Simulation summary

## MgHgZnS3 (Imm2)
r2SCAN results
formation energy per atom: -0.93 eV atom⁻¹

## Sn₄Si₇C (Pm, no. 6)
r2SCAN results
formation energy per atom: 0.34 eV atom⁻¹

## TiNiPt₂AlGa (Pmm2, no. 25), Pmm2 site ordering, fraction of unlike pairs = 0%
PBEsol results
formation energy per atom: -0.68 eV atom⁻¹

## BaCaHgAs2 (Cmc21)
PET-MAD-S 1.6 (machine-learned potential) results
formation energy per atom: -1.08 eV atom⁻¹

## ZrNiZnSi2 (I-4m2)
TM results
formation energy per atom: -0.65 eV atom⁻¹

## MnGa₂Al₆ (P6̄2c, no. 190)
SCAN results
remark: doubtful: it includes the strain energy of another functional's geometry
formation energy per atom: -0.01 eV atom⁻¹

## ZrTa₂VS₈ (P2/m, no. 10)
vdW-DF2 results
remark: doubtful: it includes the strain energy of another functional's geometry
formation energy per atom: -1.22 eV atom⁻¹

## Cd₆ZnS₂Se₅ (R3m, no. 160)
r2SCAN results
formation energy per atom: -0.76 eV atom⁻¹

## CaBeP₂Te₃Se₃ (P1, no. 1)
r²SCAN+D3(BJ) results
formation energy per atom: -0.52 eV atom⁻¹

## Co₃PtCu₃ (Imm2, no. 44)
PET-OMat-S (machine-learned potential) results
formation energy per atom: 0.08 eV atom⁻¹

## Gd₃Cu₈Ga₄ (P6₃mc, no. 186)
PBE+U results
formation energy per atom: -0.33 eV atom⁻¹

## LiMnIrO6 (P-31c)
r2SCAN results
remark: doubtful
formation energy per atom: -1.27 eV atom⁻¹

## Y5N (R-3m)
r²SCAN+D3(BJ)-ATM results
formation energy per atom: -0.61 eV atom⁻¹

## TaVZr₂Se₈ (P1̄, no. 2)
HSE06 results
remark: doubtful: it includes the strain energy of another functional's geometry
formation energy per atom: -1.24 eV atom⁻¹

## Pt₄PdNi₅ (P4/mmm, no. 123)
HSE06 results
remark: doubtful: it includes the strain energy of another functional's geometry
formation energy per atom: -0.29 eV atom⁻¹

## MgPb₃Se₃Te (Pmm2, no. 25)
N12 results
formation energy per atom: -0.50 eV atom⁻¹

## GaBNP (Cmm2)
RPA@r²SCAN results
remark: doubtful: it includes the strain energy of another functional's geometry
formation energy per atom: -0.21 eV atom⁻¹

## InGaTeS (Cm, no. 8), Cm site ordering, fraction of unlike pairs = 50%
r²SCAN+D3(BJ) results
formation energy per atom: -0.50 eV atom⁻¹

## Hf₅PbSe₈ (C2/m, no. 12)
r²SCAN+rVV10 results
formation energy per atom: -1.17 eV atom⁻¹

## ScSeCl (Pmmn, no. 59)
LDA results
remark: doubtful: it includes the strain energy of another functional's geometry
formation energy per atom: -2.00 eV atom⁻¹

## RuPdSi (P4/nmm, no. 129)
PBEsol results
formation energy per atom: -0.34 eV atom⁻¹

## KFe₂S₂ (I4/mmm, no. 139)
r²SCAN+rVV10 results
formation energy per atom: -0.64 eV atom⁻¹

## HfZrAg (P4/mmm, no. 123)
RPA@r²SCAN results
formation energy per atom: -0.10 eV atom⁻¹

## AuAg2S2 (C2/m)
r²SCAN-L results
remark: doubtful: it includes the strain energy of another functional's geometry
formation energy per atom: -0.08 eV atom⁻¹